Task: estimate the r2SCAN shifted to the HSE06 gap result for MgNa2TeS4 (Imma).
Answer: calculated excess of the optical onset over the energy gap 0.65 eV, E_onset (direct absorption, α = 10/μm) 2.31 eV, 589 nm absorption coefficient due to k-conserving transitions 5.2 per μm and theoretical maximum power conversion efficiency of a 0.5 μm thick solar cell from direct absorption 15.2 %